Simulation summary

Task: estimate the DFT (r2SCAN) result for CdMg2O3 (space group P-3m1, trigonal).
Answer: net magnetic moment 0.0 μB/atom